Computed values

We ran rev-vdW-DF2 on an ordered monolayer of the thiol C6H6S (R-SH → RS* + ½ H2, R = phenyl) on unmodified nickel (111) (surface density 3.85 molecules per nm², 2 in each cell) (remark: this kind of calculation missed its lab check; a ring has leant over, and binds through its carbons) and found that its monolayer thickness d between the uppermost atoms of the uncoated substrate and of the molecules, neglecting H is 4.7 Å.
When an ordered monolayer of the phosphonic acid C11H25O3P (R-PO(OH)2 → RPO3H* + H*, R = undecyl, H* on a surface anion) on bare rutile TiO2(110) (2.61 molecules per nm², 1 per cell) is calculated with rev-vdW-DF2 (remark: this kind of calculation missed its lab check; sensitive to the slab's thickness), the monolayer thickness d between the uppermost atoms of the uncoated substrate and of the molecules, neglecting H is 8.9 Å.
When an ordered monolayer of the carboxylic acid C13H26O2 (R-COOH → RCOO* + H*, R = dodecyl, H* on a surface anion) on bare w-ZnO(10-10) (surface density 3.98 molecules per nm², 2 in each cell) is calculated with rev-vdW-DF2 (remark: this kind of calculation missed its lab check), the monolayer thickness d between the uppermost atoms of the uncoated substrate and of the molecules, neglecting H is 13.5 Å.
When an ordered monolayer of the phosphonic acid C8H19O3P (R-PO(OH)2 → RPO3H* + ½ H2, R = octyl) on bare WC(0001), ending in W (surface density 3.42 molecules per nm², 1 in each cell) is calculated with rev-vdW-DF2 (remark: this kind of calculation missed its lab check), the monolayer thickness d between the uppermost atoms of the uncoated substrate and of the molecules, neglecting H is 9.5 Å.